YAl4GaN6 (P3m1) | GW (G0W0 from PBE) | calculated electronic band gap 3.60 eV
Mo6GaBi (Pm-3) | GGA-PBE | ΔHf 0.19 eV atom⁻¹
Cu3In (Pm-3m) | GGA-PBEsol | calculated density 9.316 g/cm^3 | average nearest-neighbor distance ⟨dNN⟩ 2.680 Å | cell length a 3.790 Å | average nearest-neighbor distance at the 12-coordinate Cu site 2.680 Å
NbW3Se6Te2 (Pm) | r²SCAN (remark: doubtful) | near-Fermi-level density of states (DOS, window half-width ≈ 0.4 eV) 0.255 states/eV per atom